Calculated properties

PdSe6I2 [P-1], sheet, 4 layers / HSE06+D3 / average nearest-neighbor distance: 2.412 angstrom / distance between the outermost atomic planes: 24.30 angstrom / average interlayer spacing: 6.721 angstrom
monoclinic magnesium yttrium telluride MgY2Te4 [C2/m], (010) surface plane, thickness t = 10.6 Å / SCAN+rVV10 / ionization potential (IP): 5.4 eV
trigonal barium tin telluride BaSn2Te3 [P-3m1] / HSE06 (remark: doubtful: it includes the strain energy of another functional's geometry) / formation energy per atom: -0.8 eV/atom
monoclinic sodium calcium zinc oxide Na2CaZn2O4 [C2/m] / r²SCAN / cell parameter a: 11.11 angstrom / unit cell dimension b: 3.351 angstrom / unit-cell parameter c: 8.151 angstrom